With DFT-HSE06, we obtain for Mn2N [P6_3/mmc] (biaxial ε_∥ = +3.6%, (0001) plane) a lowest ω_opt(Γ) (< 0 if imaginary) of 161.7 cm-1.

With LDA (VWN), we obtain for Ti3Zn2Al [P4/mmm] a density of states N(E) averaged over approximately E_F ± 0.2 eV of 1.011 states/eV per atom.

With DFT-HSE06, we obtain for MgTiN2 [R-3m] an a-axis lattice constant of 2.998 angstrom, a length of lattice vector c of 14.90 angstrom, a D_calc of 4.304 g/cm³, a mean NN distance of 2.100 angstrom, a min. N–1NN distance of 2.068 angstrom and a longest N–neighbour distance in the first coordination sphere of 2.195 angstrom.

With DFT (LDA), we obtain for Ba4AsP [P4/mmm] a formation enthalpy of -0.93 eV atom⁻¹.

With DFT-PBEsol, we obtain for SrCa5O6 [C2/m] (-1.5% biaxial strain in the (001) plane, other dimensions held) (remark: without LO-TO splitting) a highest phonon wavenumber at q = 0 (without LO–TO splitting) of 486 cm-1.

Calculations on Y3ZrO [Pm-3m] with DFT-PBEsol yield a formation enthalpy of -1.16 eV atom⁻¹.

With LDA (VWN), we obtain for BaHfBi2 [R-3m] (-1% biaxial strain in the (0001) plane) a density of states N(E) averaged over approximately E_F ± 0.2 eV of 0.255 states/eV per atom and a Fermi velocity averaged over the Fermi surface of 5.684 10⁵ m/s.

With DFT-PBEsol, we obtain for Zn3WN4 [I-42m] a formation enthalpy of -0.32 eV atom⁻¹.

Calculations on GaSBr [Pmn21] with r²SCAN+D3(BJ) yield a calculated E_gap of 2.65 eV.

Calculations on Ti3Ir2Ga3 [P-62m] with DFT-HSE06 yield a formation enthalpy of -0.79 eV atom⁻¹.

Calculations on Ga4CO4 [Cmc21] with DFT-HSE06 yield a calculated E_gap of 4.26 eV.

With HSE06+D3(BJ), we obtain for Ga2AlTe3 [C2/m] ([010] axis strained uniaxially by -2.4%) a calculated E_gap of 2.04 eV.

With WC, we obtain for wurtzite ZnSe (biaxial ε_∥ = -1.5%, (10-10) plane) an energy difference ΔE with respect to the unstrained lattice of 3.326 meV/atom and a mean in-plane normal stress in the tension-positive convention of -1.591 GPa.

Calculations on Lu3NbN4 [Cmmm] with r²SCAN+SOC yield a density of states N(E) averaged over approximately E_F ± 0.2 eV of 0.242 states/eV per atom.

With DFT-PBEsol, we obtain for BaTa2S6 [P-31m] a calculated minimum direct band gap of 1.385 eV.

Calculations on Cs2MgZnAg2Se4 [C222] with LAK (remark: doubtful: it includes the strain energy of another functional's geometry) yield a formation enthalpy of -1.02 eV atom⁻¹.

With Stillinger-Weber (force field), we obtain for Cd3STe2 [Imm2] (remark: without LO-TO splitting) a highest phonon wavenumber at q = 0 (without LO–TO splitting) of 350 cm-1.

With DFT-PBEsol, we obtain for NaBiOTe [P4/nmm] a second-order elastic constant C33 of 82.28 GPa, a second-order elastic constant C44 of 17.06 GPa, a ν_VRH of 0.323, a longitudinal wave speed c_L in a polycrystal of 3.498 km/s, a speed of sound (shear waves, polycrystal) of 1.790 km/s and a Debye temperature from elastic constants of 212.9 K.

With DFT (LDA), we obtain for MgAuIn [F-43m] a formation enthalpy of -0.44 eV atom⁻¹.

Calculations on Ca3MgF8 [Immm] (in the unit cell of MgCd3F8) with DFT-r2SCAN yield a low-frequency dielectric constant of 6.5.

Calculations on Ti4MoIr3 [I4/mmm] with DFT-r2SCAN yield a density of states N(E) averaged over approximately E_F ± 0.2 eV of 0.508 states/eV per atom.

Calculations on GaAl3P2Sb2 [Cm] with DFT-r2SCAN yield an electron effective mass of 0.23 m0.

With EAM (force field), we obtain for Zr4Al [I4/m] (remark: without LO-TO splitting) a highest phonon wavenumber at q = 0 (without LO–TO splitting) of 201 cm-1.

With DFT-HSE06, we obtain for NbC [Pm-3m] a density of states N(E) averaged over approximately E_F ± 0.2 eV of 0.792 states/eV per atom.

Calculations on RbKTe [P4/nmm] with DFT-r2SCAN (remark: without LO-TO splitting) yield a highest phonon wavenumber at q = 0 (without LO–TO splitting) of 141 cm-1.

Calculations on chalcopyrite AgAlS2 (+2% [001] uniaxial strain, lateral dimensions fixed) with DFT-PBEsol yield an energy difference ΔE with respect to the unstrained lattice of 2.257 meV/atom and a uniaxial stress (tension positive) of 1.736 GPa.

With MACE-MPA-0 (machine-learned potential), we obtain for PbOsF6 [R-3] a bulk modulus B of 11 GPa.

With DFT-r2SCAN, we obtain for Ti2ZrMoN4 [P-6m2] a D_calc of 6.736 g/cm³, a mean NN distance of 2.164 angstrom, an a-axis lattice constant of 2.962 angstrom, a length of lattice vector c of 10.99 angstrom and a mean Zr-site bond distance (CN = 6) of 2.302 angstrom.

Calculations on YInGa [P3m1] with AM05 yield a formation enthalpy of -0.54 eV atom⁻¹.

Calculations on HfNiRhIn [F-43m] (in the unit cell of HfRuRhIn) with DFT-r2SCAN (remark: without LO-TO splitting) yield a highest phonon wavenumber at q = 0 (without LO–TO splitting) of 169 cm-1.

With DFT-PBEsol, we obtain for Ti4AlC2Se [P-6m2] a formation enthalpy of -0.96 eV atom⁻¹.

With DFT-HSE06, we obtain for AlB2-type NbB2 [P6/mmm] (+3.6% shear strain between [11-20] and [0001]) a lowest ω_opt(Γ) (< 0 if imaginary) of 413.1 cm-1.